Task: estimate the GGA-PBEsol result for the band of the antisymmetric Hf-O stretch of OH bonded to Hf (one mode per cell) at the reacting site before the step Hf-O-H* + Zr(NMe2)4 → Hf-O-Zr(NMe2)3* + HNMe2 (earlier: HfCl4 binds at O-H and loses Cl as HCl, then H2O replaces the grafted group's Cl with OH, releasing HCl (three times)) on α-cristobalite SiO2(101) with 4.9 single silanols per nm² (1.6 nm² cell) (remark: such values missed their lab check in r2SCAN+rVV10; less sure, as it couples to atoms that were held).
Answer: harmonic vibrational frequency 530 cm-1